formula, theory, remark, result
Pb (111) deposited on rutile-type SnO2 (100), r²SCAN+rVV10, -, interfacial distance 2.30 Å
"Sn (110)/NiAl (111) stack, coincidence cell 3", r²SCAN+rVV10, -, separation work 2.70 J m-2; shortest interatomic distance across the interface 2.50 Å; ΔΦ (film relative to the substrate) 0.104 eV
R3m NiS(10-11) on P42/mnm CoF2(101), r²SCAN+rVV10 with HSE06 band edges, this method failed a lab check: a barrier's change between two metals on one substrate, Ec − EF at the interface 2.95 eV; EF − Ev at the interface 2.02 eV
P-6m2 MoP(0001) on Pbcn CaNb2O6(100), r²SCAN+rVV10, this method failed a lab check: work of separation, separation work 1.30 J m-2
Ca (111)/CaZn2P2 (0001) stack, r²SCAN+rVV10, this method failed a lab check: work of separation, separation work 1.70 J m-2
"InAs/Ga0.625Al0.375Sb heterojunction, coherently strained to (001)-oriented Ga0.625Al0.375Sb", HSE06 + spin-orbit coupling, -, conduction band lineup (second layer measured from the first layer) 1.20 eV; valence band lineup (first layer measured from the second layer) -0.383 eV; computed band gap Eg of the first layer 0.232 eV; computed band gap Eg of the second layer 1.05 eV
P63/mmc CrSb(10-10) on P4/nmm AgLaOS(001), r²SCAN+rVV10 with HSE06 band edges, this method failed a lab check: a barrier's change between two metals on one substrate, Ec − EF at the interface 1.97 eV; EF − Ev at the interface 0.424 eV
WSe2 (0001) on top of BaF2 (111), r²SCAN+rVV10 with HSE06 band edges, -, valence band lineup (film measured from the substrate) 3.87 eV; conduction band lineup (film measured from the substrate) -3.55 eV